{"formula": "La4Sn2Sb", "sg": "I-42d, #122", "xc": "r2SCAN", "Sb-site V_zz [×10²¹ V/m²]": 8.24, "EFG asymmetry parameter η at the Sb site": 0.00, "modulus of the antimony nuclear quadrupole coupling e²Qq/h [MHz]": 108, "highest pure quadrupole resonance frequency of antimony [MHz]": 32.5}
{"formula": "Sr6Ca2Mn3Fe5O24", "sg": "P2, #3", "xc": "r²SCAN+U", "mean net atomic charge of Sr from Bader analysis [e]": 1.62, "mean net atomic charge of Ca from Bader analysis [e]": 1.64, "mean net atomic charge of Mn from Bader analysis [e]": 2.00, "mean net atomic charge of Fe from Bader analysis [e]": 1.97, "mean net atomic charge of O from Bader analysis [e]": -1.20}
{"formula": "NiCu2Al3", "sg": "P4/mmm, #123", "xc": "r2SCAN", "first-neighbor distance r(Ni–Al) [angstrom]": 2.48, "first-neighbor distance r(Cu–Al) [angstrom]": 2.55}
{"formula": "Cs2SiTe4", "sg": "C2/m", "xc": "r²SCAN+rVV10", "mean net atomic charge of Cs from Bader analysis [e]": 0.79, "mean net atomic charge of Si from Bader analysis [e]": 1.01, "mean net atomic charge of Te from Bader analysis [e]": -0.65}
{"formula": "La2Pd3Ga", "sg": "Fmmm, #69", "xc": "r2SCAN", "plasma energy [eV]": 3.32, "root-mean-square Fermi velocity [×10⁵ m/s]": 3.91, "electrical resistivity times electron MFP [×10⁻¹⁶ Ω m²]": 19.0, "plasma frequency along the direction where it is lowest [eV]": 2.97, "ω_p,max [eV]": 3.67, "resistivity–mean free path product along the best axis [×10⁻¹⁶ Ω m²]": 14.8}
{"formula": "Ag3InGa2", "sg": "Pmmn, #59", "xc": "r2SCAN", "real part ε_1 of the complex permittivity for 633 nm light": -18, "Im(ε) at 633 nm": 25}
{"formula": "CaAu5Zn2", "sg": "Immm, #71", "xc": "r2SCAN", "n(Au 5d) per atom summed over filled states": 9.8, "centroid of the occupied Au 5d PDOS (E_F = 0) [eV]": -4.55, "n(Zn 3d) per atom summed over filled states": 10, "centroid of the occupied Zn 3d PDOS (E_F = 0) [eV]": -7.60}
{"formula": "TmCuPb", "sg": "P63mc, #186", "xc": "r2SCAN", "volume [Å3/atom]": 21.6}
{"formula": "C10H8F3LiN4O", "sg": "P-1, #2", "xc": "r²SCAN + spin-orbit coupling", "r²SCAN energy gap with spin-orbit interaction [eV]": 3.67}
{"formula": "Y2Zn5In", "sg": "Cmcm, #63", "xc": "r2SCAN", "In-site V_zz [×10²¹ V/m²]": -0.58, "EFG asymmetry parameter η at the In site": 0.58, "modulus of the indium nuclear quadrupole coupling e²Qq/h [MHz]": 10.9, "highest pure quadrupole resonance frequency of indium [MHz]": 1.77}
{"formula": "Ba5Co5O13F", "sg": "Cc, #9", "xc": "r²SCAN+U", "formation energy from the elements [eV atom⁻¹]": -2.10}
{"formula": "Ba5Y8Ni4O21", "sg": "I4/m, #87", "xc": "r²SCAN+U", "hull distance [meV per atom]": 0.0, "density [g cm⁻³]": 6.11}
{"formula": "Cs2K2RuO4", "sg": "C2/m, #12", "xc": "r2SCAN", "electron density-of-states effective mass [mₑ]": 6.5, "N_C (300 K) [per cm³]": 4.1e+20, "ΔE to next CB (same spin) [eV]": 0.67, "hole effective mass [mₑ]": 19, "density of states effective mass of holes [mₑ]": 13, "effective valence band density of states (300 K) [per cm³]": 1.1e+21}
{"formula": "Sr2InGe2", "sg": "P4/mbm, #127", "xc": "r2SCAN", "mean Sr Bader volume [Å3]": 20.3, "mean In Bader volume [Å3]": 34.0, "mean Ge Bader volume [Å3]": 31.1}
{"formula": "C7H4AgBrO3", "sg": "P21/c", "xc": "r²SCAN+rVV10 shifted to the HSE06 gap", "direct-transition absorption onset at α = 1 × 10⁴ cm⁻¹ [eV]": 3.69, "calculated absorption threshold measured from the band-gap energy [eV]": 0.09, "direct-transition absorption onset at α = 10 × 10⁴ cm⁻¹ [eV]": 4.13, "direct absorption coefficient at 589 nm [per μm]": 0.00, "theoretical maximum power conversion efficiency of a 0.5 μm thick solar cell from direct absorption [%]": 0.6}
{"formula": "ScH2Cl", "sg": "R-3m", "xc": "r²SCAN+rVV10", "basal-plane hole effective mass [mₑ]": 0.050, "c-axis hole effective mass [mₑ]": 26}
{"formula": "Bi3InTa4O16", "sg": "P1, #1", "xc": "r2SCAN", "single-crystal elastic constant C11 [GPa]": 249, "single-crystal elastic constant C12 [GPa]": 88.8, "single-crystal elastic constant C13 [GPa]": 88.5, "single-crystal elastic constant C22 [GPa]": 210, "single-crystal elastic constant C23 [GPa]": 74.4, "single-crystal elastic constant C33 [GPa]": 189}
{"formula": "HfPd4Zn2Ga", "sg": "P4/mmm", "xc": "r2SCAN", "Hf 5d partial density of states at the Fermi level per eV per Hf atom": 1.03, "Pd 4d partial density of states at the Fermi level per eV per Pd atom": 0.22, "Zn 3d partial density of states at the Fermi level per eV per Zn atom": 0.010, "Ga 4s partial density of states at the Fermi level per eV per Ga atom": 0.097, "Ga 4p partial density of states at the Fermi level per eV per Ga atom": 0.37}
{"formula": "SrSe", "sg": "P63/mmc", "xc": "HSE06", "calculated direct gap E_g^dir [eV]": 3.44, "calculated E_g (with SOC) [eV]": 3.14, "calculated min. direct gap (incl. SOC) [eV]": 3.29, "experimental value": "SrSe (NaCl type, Fm-3m): band gap 3.81 eV (single crystal, 2 K, indirect, X conduction band to Γ valence band); SrSe (phase not stated): smallest direct gap 4.47 eV (2 K, at X)"}
{"formula": "Hg2InSe", "sg": "C2/m, #12", "xc": "r²SCAN+rVV10", "n(Hg 5d) per atom summed over filled states": 10, "centroid of the occupied Hg 5d PDOS (E_F = 0) [eV]": -6.96, "n(In 5s) per atom summed over filled states": 1.3, "centroid of the occupied In 5s PDOS (E_F = 0) [eV]": -5.58, "n(In 5p) per atom summed over filled states": 1.9, "n(Se 4p) per atom summed over filled states": 4.6}
{"formula": "BaReN3", "sg": "C2/c", "xc": "r²SCAN shifted to the HSE06 gap", "refractive index at 589 nm in a direction 22° from the a axis": 2.54, "refractive index n along [010] at λ = 589 nm": 2.57, "refractive index at 34° from [001] at a wavelength of 589 nm": 2.75}
{"formula": "CoZrSbO6", "sg": "P42nm, #102", "xc": "r²SCAN+U", "n(Sb 5p) per atom summed over filled states": 1.0, "centre of gravity of the occupied Sb 5p states with respect to the top of the valence band [eV]": -4.82, "n(O 2p) per atom summed over filled states": 5.0, "centre of gravity of the occupied O 2p states with respect to the top of the valence band [eV]": -2.58}
{"formula": "La2AgAuGe2", "sg": "P-6m2, #187", "xc": "r2SCAN", "interband contribution to ε_2 at 3 eV": 12, "interband contribution to ε_2 at 5 eV": 9.4}
{"formula": "TiRh4Pt4", "sg": "Cm, #8", "xc": "r2SCAN", "formation energy from the elements [eV atom⁻¹]": -0.39}
{"formula": "NaCe(CO3)2", "sg": "Pmc21, #26", "xc": "r²SCAN+U", "magnetization [T]": 0.099}
{"formula": "Ba2Ga7Al", "sg": "P-4m2", "xc": "r2SCAN", "wavelength of the reflectance dip [nm]": 740, "minimum reflectance of the dip [%]": 54}
{"formula": "Mg10PtBi4", "sg": "I4/m, #87", "xc": "r²SCAN shifted to the HSE06 gap + spin-orbit coupling", "calculated absorption threshold measured from the band-gap energy [eV]": 0.00, "direct-transition absorption onset at α = 10 × 10⁴ cm⁻¹ [eV]": 1.13, "direct absorption coefficient at 589 nm [per μm]": 57, "theoretical maximum power conversion efficiency of a 0.5 μm thick solar cell from direct absorption [%]": 2.4}
{"formula": "Rb2Hg(HF2)F4", "sg": "C2/m, #12", "xc": "r2SCAN", "largest magnetic moment from the spin density integrated over an atomic sphere [μ_B]": 0.33}
{"formula": "NbRh2Pt6", "sg": "P42/mnm, #136", "xc": "r2SCAN", "wavelength of the reflectance dip [nm]": 570, "minimum reflectance of the dip [%]": 64}
{"formula": "MgVNi6", "sg": "P4/mmm, #123", "xc": "r2SCAN", "lightness in the CIE L*a*b* color space": 87, "CIELAB a* (+ red, − green)": -1, "CIELAB b* (+ yellow, − blue)": 2, "C* value in CIELAB color space": 2}
{"formula": "Tl3FeO6", "sg": "Cmc21, #36", "xc": "r2SCAN", "n(Tl 6s) per atom summed over filled states": 0.8, "centroid of the occupied Tl 6s PDOS (E_F = 0) [eV]": -5.73, "n(Tl 6p) per atom summed over filled states": 0.7, "centroid of the occupied Tl 6p PDOS (E_F = 0) [eV]": -3.45, "n(Fe 3d) per atom summed over filled states": 5.8, "centroid of the occupied Fe 3d PDOS (E_F = 0) [eV]": -3.72}
{"formula": "Sc5In2", "sg": "R-3m, #166", "xc": "r2SCAN", "n(Sc 3d) per atom summed over filled states": 1.8, "centroid of the occupied Sc 3d PDOS (E_F = 0) [eV]": -1.02, "n(In 5s) per atom summed over filled states": 1.3, "centroid of the occupied In 5s PDOS (E_F = 0) [eV]": -5.77, "n(In 5p) per atom summed over filled states": 2.8, "centroid of the occupied In 5p PDOS (E_F = 0) [eV]": -1.98}